crystal & system & theory & remark & result \\
\hline
Au on Si's site with added H near the interface of Si4O5N2 on Si(001) & 3.4 Å into the Si from interface 1 & TASK & one site in one model; one charge is only metastable; not checked against measurements & +1/0 trap level above the silicon valence band edge -0.22 eV; -1/-2 trap level above the silicon valence band edge 1.09 eV \\
near-interface V_Si in the Hf$_{0.5}$Zr$_{0.5}$O$_2$/SiO$_2$/Si(001) gate stack & SiO$_2$/Si(001) interface 1 at the upper face of the Si, 7.2 Å deep in Si, site with Si coordination number 4 & r2SCAN & one site in one model; a nearby site is lower; a lower state of another sort isn't counted; the defect moves or rebonds away from this site; the same calculation in HSE06 missed its lab check & 0/-1 trap level above the silicon valence band edge 0.36 eV \\
near-interface V_Si in the HfO$_2$/SiO$_2$/Si(110) gate stack & 2.7 Å into the Si from interface 4, the lower (110) face of Si against SiO2, at a site bonded to 4 Si & HISS & one site in one model; a nearby site is lower; a lower state of another sort isn't counted; not converged with the cell's size; the same calculation in HSE06 missed its lab check & +2/+1 trap level above the silicon valence band edge 0.06 eV; +1/0 trap level above the silicon valence band edge 0.63 eV \\
C replacing one Si atom near the interface of the Si$_3$N$_4$/Si(001) stack after H addition & 3.8 Å from interface 1 on the Si side & TASK & one site in one model; one charge is only metastable; the same calculation in HSE06 missed its lab check & +1/0 trap level above the silicon valence band edge 1.14 eV \\
near-interface V_Si in the ZrO$_2$/SiO$_2$/Si(001) gate stack & SiO$_2$/Si(001) interface 1 at the upper face of the Si, 7.2 Å deep in Si, site with Si coordination number 4 & HISS & one site in one model; the defect moves or rebonds away from this site; not converged with the cell's size; the same calculation in HSE06 missed its lab check & -1/-2 trap level above the silicon valence band edge 1.33 eV \\
V_Si near the Si$_2$N$_2$O/Si(001) interface & site with 4 bonded Si neighbours, 5.0 Å into Si from interface 2 & HSE06 & one site in one model; one charge is only metastable; a nearby site is lower; a lower state of another sort isn't counted; the carrier is trapped on other atoms nearby; this method missed its lab check & -1/-2 trap level above the silicon valence band edge 1.39 eV; CTL (-1/-2) depth below the Si CBM -0.26 eV; Fermi level above the amorphous Si$_2$N$_2$O VBM at which charge states -1 and -2 have equal formation energy 3.18 eV; E$_C$ − E$_t$ (-1/-2, a-Si$_2$N$_2$O) 1.83 eV \\
interstitial H defect in the near-interface region of model 2 of the SiO$_2$/Si(001) stack & 0.1 Å deep in the Si from interface 1, bonds to 2 Si at charge +1 vs. 1 Si at charge -1 & HSE06 & one site in one model; includes a wider rearrangement of the stack; its rebonding leaves an atom further out short of a bond; its depth differs with its charge; this method missed its lab check & +1/-1 trap level above the silicon valence band edge 0.75 eV; CTL (+1/-1) depth below the Si CBM 0.37 eV; Fermi level above the amorphous SiO$_2$ VBM at which charge states +1 and -1 have equal formation energy 4.52 eV; E$_C$ − E$_t$ (+1/-1, a-SiO$_2$) 2.96 eV \\
B replacing one Si atom near the interface of the HfO$_2$/Si(001) stack after H addition & 8.6 Å beneath the top (001) surface of Si in contact with HfO$_2$, interface 1 & HISS & one site in one model; one charge is only metastable; the same calculation in HSE06 missed its lab check & 0/-1 trap level above the silicon valence band edge 1.65 eV \\